DFT results

Task: estimate the rev-vdW-DF2//r2SCAN+rVV10 result for a neutral Ge atom on In's site in clean InN(0001)-2×2 with In adatoms (1.30 nm² cell) (remark: r2SCAN+rVV10 missed its lab check; the polar slab has an unscreened field).
Answer: segregation energy from layer 5 to the adatom position, negative if favorable 0.45 eV, E$_{seg}$ from atomic layer 5 to a surface-layer site carrying an adatom (negative if favourable) -0.15 eV, energy change on moving the solute from the fifth atomic layer to a threefold top-layer site (negative if favourable) 0.39 eV and E$_{seg}$ (atomic layer 5 → 3, negative if favorable) -0.22 eV